First-principles data

hybrid DFT (HSE06) gives the Cu(i)-N(O) complex in low quartz (SiO2) (charge +2, spin 1, about C1 symmetry, nucleus: O with 2 Si at 1.66 to 1.67 Å and 1 Cu at 2.21 Å, 3.33 Å from the atom with the most spin) an integrated p spin density inside the atomic PAW sphere of 0.044 electrons.